{"formula": "low-cristobalite SiO2(101) with 4.9 single silanol groups per square nanometre", "case": "reaction O-Sn(NMe2)3* + H → O-Sn(NMe2)2* + HNMe2 (ligand's removal by a hydrogen atom; following O-H* + Sn(NMe2)4 → O-Sn(NMe2)3* + HNMe2; the grafted Sn is bonded to one O of the surface), 1.63 nm² slab cell", "xc": "transition-state theory on r2SCAN+rVV10", "remark": "not checked against measurements; a barrierless path may exist; a lower path may exist; the surface has already gained unpaired spins", "log10 of the rate constant in s⁻¹ from the adsorbed state at 100 °C": 1.5, "log10 of the rate constant in s⁻¹ from the adsorbed state at 200 °C": 3.9, "log10 of the rate constant in s⁻¹ from the adsorbed state at 300 °C": 5.6, "log10 of the rate constant in s⁻¹ from the adsorbed state at 400 °C": 6.7}
{"formula": "hydroxyl-terminated α-Al2O3(0001), 15.3 bridging OH per nm²", "case": "reaction O-H* + HfBr4 → O-HfBr3* + HBr (first ligand exchange), 1.37 nm² slab cell", "xc": "transition-state theory on r2SCAN+rVV10", "remark": "this method missed its lab check on barriers; a lower path may exist", "log10 of the rate constant in s⁻¹ from the adsorbed state at 100 °C": -5.1, "log10 of the rate constant in s⁻¹ from the adsorbed state at 200 °C": -1.2, "log10 of the rate constant in s⁻¹ from the adsorbed state at 300 °C": 1.4, "log10 of the rate constant in s⁻¹ from the adsorbed state at 400 °C": 3.2}
{"formula": "Si(001)-(2×1):H surface with SB steps of the rebonded type, bare only at the reaction site", "case": "reaction Cl* + H* → HCl(g) (recombinative desorption) at the two atoms of the upper terrace's last dimer (Si-Cl and Si-H), 4.73 nm² slab cell", "xc": "transition-state theory on RPBE//r2SCAN+rVV10", "remark": "r2SCAN+rVV10 missed its lab check on barriers; a bare dimer is flat rather than buckled in some state; the products lie above the transition state", "log10[k(400 °C)/s⁻¹]": -4.1, "log10[k(600 °C)/s⁻¹]": 0.0, "log10[k(800 °C)/s⁻¹]": 2.6, "log10[k(1000 °C)/s⁻¹]": 4.4}
{"formula": "otherwise bare Si(001)-(2×1) with one Ge atom immediately beneath the site", "case": "reaction SiH2* → SiH* + H* (decomposition of an adsorbed fragment; the group's H moves to a surface Si atom that is bonded to its site) bridging neighbouring atoms of two dimers in one row (Si and Si), 2.36 nm² slab cell", "xc": "transition-state theory on RPBE//r2SCAN+rVV10", "remark": "r2SCAN+rVV10 missed its lab check on barriers; a state with two lone dangling bonds may have a lower, spin-polarized form", "log10[k(400 °C)/s⁻¹]": 7.7, "log10[k(600 °C)/s⁻¹]": 8.9, "log10[k(800 °C)/s⁻¹]": 9.7, "log10[k(1000 °C)/s⁻¹]": 10.3}
{"formula": "β-Si3N4(0001) with 6.0 surface NH2 and 6.0 surface NH species per square nanometre", "case": "reaction N-MoCl4* + NH3 → N-MoCl3(NH2)* + HCl (co-reactant's ligand exchange; following N-H* + MoCl5 → N-MoCl4* + HCl; the grafted Mo is bonded to one N of the surface; one surface proton has also moved), 1.50 nm² slab cell", "xc": "transition-state theory on ωB97M-V//r2SCAN+rVV10", "remark": "r2SCAN+rVV10 missed its lab check on barriers; the products lie above the transition state", "log10 of the rate constant in s⁻¹ from the adsorbed state at 400 °C": 4.2}
{"formula": "Ge(100)-(2×1)-H with singly H-terminated dimer atoms", "case": "reaction Ge-H* + Hf(NMe2)4 → Ge-Hf(NMe2)3* + HNMe2 (ligand exchange on a hydrogen-ended surface), 1.28 nm² slab cell", "xc": "transition-state theory on HSE06-D3(BJ)//r2SCAN+rVV10", "remark": "not checked against measurements", "log10 of the rate constant in s⁻¹ from the adsorbed state at 100 °C": 8.7, "log10 of the rate constant in s⁻¹ from the adsorbed state at 200 °C": 9.6, "log10 of the rate constant in s⁻¹ from the adsorbed state at 300 °C": 10.1, "log10 of the rate constant in s⁻¹ from the adsorbed state at 400 °C": 10.5}